Computed values

| Compound | Space group | Method | ΔEf [eV per atom] |
|---|---|---|---|
| TaNb₂W₂Mo | Cmmm, no. 65 | PET-OMAD-S (machine-learned potential) | 0.0 |
| Au5Cd | P-62m | r2SCAN+SOC | -0.1 |